## RhAu3Cu4 in C2/m, (100) surface, 8.0 Å film
r²SCAN+SOC results
remark: doubtful: it includes the strain energy of another functional's geometry
surface energy γ: 1.59 J/m²

## B2CU(001) in Pmma, film 4.1 angstroms in thickness
rVV10+SOC results
remark: doubtful: it includes the strain energy of another functional's geometry
surface energy γ: 3.11 J/m²

## HfNi3Zn2(10-10) in P-3m1, film 10.8 angstroms in thickness
optPBE-vdW results
remark: doubtful: it includes the strain energy of another functional's geometry
surface energy γ: 1.88 J/m²

## RhCu3 in I4/mmm, (100) surface, 5.5 Å film
vdW-DF3-opt1 results
remark: doubtful: it includes the strain energy of another functional's geometry
surface energy γ: 2.14 J/m²

## Cu4Pt3(11-20) in R3m, film 6.7 angstroms in thickness
HISS results
remark: doubtful: it includes the strain energy of another functional's geometry
surface energy γ: 1.91 J/m²

## Cs2MnBr6 in Fm-3m, (111) surface, 12.2 Å film
DFT-r2SCAN results
surface energy γ: 0.09 J/m²

## AlMgNi2(110) in P4/mmm, film 4.1 angstroms in thickness
DFT-PBEsol results
surface energy γ: 1.61 J/m²

## BeCdSe2(110) in I-42d, film 6.0 angstroms in thickness
DFT-r2SCAN results
surface energy γ: 0.45 J/m²